DD-RSH-CAM gives a vanadium-for-lithium substitution in LiInMo₃O₈ (#156) (remark: further charges may be stable) a transition level above valence band (+3/+2) of 0.22 eV, a transition level below conduction band (+3/+2) of 2.92 eV, a transition level below conduction band (+2/+1) of 1.35 eV and a transition level below conduction band (+1/0) of 0.58 eV.
HSE06 hybrid DFT predicts that an As_Se center in AgCu₂PSe₄ (#121) has a transition level above valence band (0/-1) of 0.58 eV and a transition level below conduction band (0/-1) of 0.67 eV.
HSE06 hybrid DFT predicts that a vanadium-for-calcium substitution in dicalcium germanide (Ca₂Ge) (#62) (site 4c at 0.15 0.25 0.58) has a transition level above valence band (+1/0) of 0.03 eV, a transition level below conduction band (+1/0) of 0.71 eV, a transition level above valence band (0/-1) of 0.67 eV and a transition level below conduction band (0/-1) of 0.07 eV.
r2SCAN with HSE06 band edges gives a Fe_Hf center in ordered Hf₀.₅Zr₀.₅O₂ (#65) a transition level above valence band (+1/0) of 1.19 eV and a transition level above valence band (0/-1) of 1.34 eV.